Simulation summary

orthorhombic Cu4Mg2SiGeS8 in Amm2
functional: r2SCAN
enthalpy of formation: -0.80 eV/atom

weberite Na2NiCrF7
functional: PBEsol
effective mass of electrons: 2.42 m_0

FeCoPt in P63/mmc, at 4.5 GPa
functional: mBEEF
magnetic moment per atom: 1.70 μB per atom

tetragonal Lu5FeAg4 in P4/mmm
functional: r2SCAN
magnetic moment per atom: 0.13 μB per atom